DFT results

transition-state theory on r2SCAN+rVV10 predicts that tricarbonyl(trimethylenemethane)ruthenium adsorbed on a full inhibitor layer of phenol (bound by phenol + OH* → C6H5O* + H2O; 4.1 per nm²), less one molecule per cell, on amorphous SiO2 film surface with an areal OH density of 4.1/nm² (1.45 nm² slab cell, gas phase at 10 Pa) (remark: not checked against measurements; one patch of a glass that a learned potential made; the slab has a lower form; with estimated vibrations) has a log10(equilibrium coverage) of the molecularly adsorbed species at 250 °C, as a fraction of sites and with reactions neglected of -8.4. transition-state theory on rev-vdW-DF2//r2SCAN+rVV10 gives the reaction O-H* + SiH3Cl → O-SiH3* + HCl on amorphous HfO2 film surface with an areal OH density of 6.7/nm² (1.19 nm² slab cell, gas phase at 10 Pa) (remark: not checked against measurements; one patch of a glass that a learned potential made; other bonds change too) an Arrhenius desorption energy E_des of the gaseous product, T = 250 °C of 0.27 eV and a log10 of the desorption rate constant of the gaseous product in s⁻¹ at 250 °C of 12.6. transition-state theory on rev-vdW-DF2//r2SCAN+rVV10 gives the reaction C2F3O2* + H2 → CF3COOH + H* at a full inhibitor layer of CF3COOH (bound by CF3COOH → C2O2F3* + ½ H2; 5.6 per nm²) on bare TiN(100) surface (1.78 nm² slab cell, gas phase at 10 Pa) (remark: r2SCAN+rVV10 missed its lab check on layers' densities and losses; a higher saddle may lie on the way; the loss may only thin the layer) a log10 of the net rate per site in s⁻¹ at 150 °C, ignoring competing reactions of -23.0, a log10 of the net rate per site in s⁻¹ at 250 °C, ignoring competing reactions of -16.9, a log10 of the net rate per site in s⁻¹ at 350 °C, ignoring competing reactions of -12.8 and a log10 of the net rate per site in s⁻¹ at 450 °C, ignoring competing reactions of -9.9. transition-state theory on rev-vdW-DF2//r2SCAN+rVV10 gives the reaction C6H5* + H2 → C6H6 + H* at a full inhibitor layer of C6H6 (bound by C6H6 → C6H5* + ½ H2; 2.7 per nm²) on W(110) (clean surface) (1.48 nm² slab cell, gas phase at 10 Pa) (remark: r2SCAN+rVV10 missed its lab check on layers' densities and losses; a lower path may exist; the saddle may be that of another motion) a k_B T² d ln k/dT for the reaction from the adsorbed state at 250 °C of 0.54 eV, a common logarithm of the forward reaction rate coefficient (per second, from the adsorbed state) at 250 °C of 6.0, a log10(k_−1/s⁻¹) for the reverse step at 250 °C of 0.5 and a log10 of the reaction probability at 250 °C of -11.1.